{"compound": "rhombohedral FeIr4", "space_group": "#166", "method": "PBEsol", "elastic stiffness constant C13 [GPa]": 164.4, "elastic stiffness constant C33 [GPa]": 630.5, "elastic stiffness constant C44 [GPa]": 177.6, "maximum spin magnetic moment on a single atom [Bohr magnetons]": 2.411, "isotropic Poisson ratio (VRH)": 0.243, "longitudinal wave velocity of the polycrystalline aggregate [km/s]": 5.485}